At the PW6B95-D3(BJ)//ωB97X-D3(BJ) level, the pre-reaction complex of the gas-phase protolysis ScCl$_{3}$ + CH$_{3}$OH → Sc(CH$_{3}$O)Cl$_{2}$ + HCl (S = 0) (remark: not checked against measurements) shows an enthalpy at 298 K relative to the separated reactants of -131.2 kJ/mol.
According to r²SCAN-D4//ωB97X-D3(BJ), the entrance-channel complex of the gas-phase Ga(C$_{2}$H$_{5}$)$_{3}$ + H → Ga(CH$_{3}$CH)(C$_{2}$H$_{5}$)$_{2}$ + H$_{2}$ abstraction (doublet spin state) (remark: not checked against measurements) has an enthalpy at 298 K relative to the separated reactants of -93.8 kJ/mol.